Computed values

* cobalt yellow (CoK3N6O12), V_K× (site 1 of 2), 44-atom host supercell: GGA-PBEsol total magnetic moment per cell 1 Bohr magnetons, highest spin magnetic moment among all atomic sites 0.042 Bohr magnetons